According to PBEsol on r2SCAN+rVV10 geometries, a free-standing (-111) film of 6 cation layers cut from monoclinic (P21/c) HfO2 (bare, doped with 2 Nd for Hf and 1 O vacancy per 44 Å² cell, dopants in the outermost cation layer) (remark: not checked against measurements) has a solution energy (taking up hexagonal Nd2O3 and giving off monoclinic HfO2) of -0.483 eV per Nd and a doping-induced shift of the dopant-side vacuum level relative to the far-side vacuum level of -1.37 eV.